Computed values

Compound; Symmetry; Case; Theory; Energy per atom referenced to the P3m1-ordered phase with 33% unlike pairs [meV per atom]
ordered Mg0.5Zn0.5O; #156; P3m1 order with 17% unlike pairs; SevenNet-0 (machine-learned potential); 3.571
InAlGaP3; #1; -; PBEsol; -10.03